Calculations on a neutral vacant sulfur site (VS) in AsIn3S2 (Immm) (30-atom supercell) with r2SCAN+SOC yield a D(E) averaged from about 0.4 eV below to about 0.4 eV above E_F of 0.258 states/eV per atom.
With DFT (r2SCAN), we obtain for a titanium atom occupying a tantalum lattice site (TiTa) in GaMn2Ta (P4/mmm) (1 in every 8 substituted) (remark: doubtful) a D(E) averaged from about 0.4 eV below to about 0.4 eV above E_F of 0.621 states/eV per atom, a degree of spin polarisation around E_F of -8.43 %, a net μ_spin per cell of 26 μB and a largest on-site spin moment of 2.324 μB.
Calculations on Au2RhSc (I4/mmm) with hybrid DFT (HSE06) yield a D(E) averaged from about 0.4 eV below to about 0.4 eV above E_F of 0.301 states/eV per atom.
With DFT (PBEsol), we obtain for Ag3Au (Pnma) a D(E) averaged from about 0.4 eV below to about 0.4 eV above E_F of 0.252 states/eV per atom.
Calculations on a neutral hafnium-on-scandium antisite defect (HfSc) in HfPt9Sc2 (P4/mmm) (24-atom supercell) with DFT (r2SCAN) yield a D(E) averaged from about 0.4 eV below to about 0.4 eV above E_F of 0.436 states/eV per atom.
With DFT (r2SCAN), we obtain for a neutral Bi vacancy in La4BiAs2Te (P2/m) (32-atom cell) a D(E) averaged from about 0.4 eV below to about 0.4 eV above E_F of 0.449 states/eV per atom.
Calculations on B substituting for C in Ti2VCN2 (I4mm) (1 in 5) with MGGAC yield a D(E) averaged from about 0.4 eV below to about 0.4 eV above E_F of 0.460 states/eV per atom.
Calculations on rock-salt TaC (Fm-3m) with MS-PBEl yield a D(E) averaged from about 0.4 eV below to about 0.4 eV above E_F of 0.303 states/eV per atom.
Calculations on Hg substituting for Cu in Sr3Cu2Zn2As4 (P-3m1) (1 in 6) with SOGGA yield a D(E) averaged from about 0.4 eV below to about 0.4 eV above E_F of 0.179 states/eV per atom.
Calculations on Pd9TiY2 (P4/mmm) with MS-PBEl yield a D(E) averaged from about 0.4 eV below to about 0.4 eV above E_F of 0.545 states/eV per atom.
Calculations on a neutral vacant yttrium site (VY) in B4ScY (P6/mmm) (24-atom supercell) with DFT (r2SCAN) yield a D(E) averaged from about 0.4 eV below to about 0.4 eV above E_F of 0.242 states/eV per atom.
Calculations on Ga substituting for Ni (next to 2 Ag, 4 Cu, 4 Ni and 2 Sn) in Ni8AgCu4Sn3 (Pmmm) (1 in 16) with r2SCAN+rVV10 yield a D(E) averaged from about 0.4 eV below to about 0.4 eV above E_F of 0.464 states/eV per atom.
Calculations on a neutral vacant boron site (VB) (3-fold site) in B4Co2Ti (Immm) (35-atom supercell) with r2SCAN+rVV10 yield a D(E) averaged from about 0.4 eV below to about 0.4 eV above E_F of 0.496 states/eV per atom.
With DFT (r2SCAN), we obtain for CuS4Se4Zr4 (F-43m) a D(E) averaged from about 0.4 eV below to about 0.4 eV above E_F of 0.305 states/eV per atom.
Calculations on Y2ScTi3Pt3 (Amm2) with rVV10+SOC yield a D(E) averaged from about 0.4 eV below to about 0.4 eV above E_F of 1.104 states/eV per atom and a mixing enthalpy with respect to P-62m ScTiPt and P-62m YTiPt of 1.842 meV per atom.
With DFT (PBEsol), we obtain for GeSiZr3 (Cmmm) a D(E) averaged from about 0.4 eV below to about 0.4 eV above E_F of 0.702 states/eV per atom.
With OFR2, we obtain for HfN6Y5 (C2/m) a D(E) averaged from about 0.4 eV below to about 0.4 eV above E_F of 0.129 states/eV per atom.
Calculations on In4Bi3SbO8 (R-3m) with hybrid DFT (HSE06) (remark: doubtful) yield a D(E) averaged from about 0.4 eV below to about 0.4 eV above E_F of 0.148 states/eV per atom.
Calculations on neutral carbon at an interstitial site (C_i) in Al3CoCu2 (P3m1) (54-atom supercell) with DFT (r2SCAN) yield a D(E) averaged from about 0.4 eV below to about 0.4 eV above E_F of 0.393 states/eV per atom, a degree of spin polarisation around E_F of -17.68 %, a net μ_spin per cell of 7.515 μB and a largest on-site spin moment of 1.108 μB.
With DFT (r2SCAN), we obtain for AlCuMg3Y3Zn (P-6) a D(E) averaged from about 0.4 eV below to about 0.4 eV above E_F of 0.698 states/eV per atom.
With DFT (PBEsol), we obtain for an arsenic atom occupying a silicon lattice site (AsSi) in GeRhSi2Sr (I4mm) (1 in every 10 substituted) a D(E) averaged from about 0.4 eV below to about 0.4 eV above E_F of 0.344 states/eV per atom.
With hybrid DFT (HSE06), we obtain for a neutral vacant gallium site (VGa) in AuGa2Se4 (P-42m) (28-atom supercell) a D(E) averaged from about 0.4 eV below to about 0.4 eV above E_F of 0.346 states/eV per atom.
With MS-B86bl, we obtain for a gold atom occupying a bismuth lattice site (AuBi) in BiCGeSc4 (P21/m) (1 in every 4 substituted) a D(E) averaged from about 0.4 eV below to about 0.4 eV above E_F of 0.395 states/eV per atom.
Calculations on a neutral vacant antimony site (VSb) (4-fold site) in MgPd4Sb3Sr2 (P-4m2) (30-atom supercell) with DFT (PBEsol) yield a D(E) averaged from about 0.4 eV below to about 0.4 eV above E_F of 0.507 states/eV per atom.